Computed values

Compound; Space group; Case; Theory; Result
ErPd2Si2; #139; (100) slab, film thickness 4.1 Å; DFT-PBEsol; "density of states within about 0.2 eV of the Fermi level 1.928 states/eV per atom; spin polarisation near the Fermi level -61.48 %; largest spin moment on one atom 2.444 μB"
MoCo2; -; (001)-oriented film, ~8 Å slab cut parallel to {0001} of the hexagonal parent structure, with Ru occupying the outermost Co sites; vdW-DF2; density of states within about 0.2 eV of the Fermi level 1.071 states/eV per atom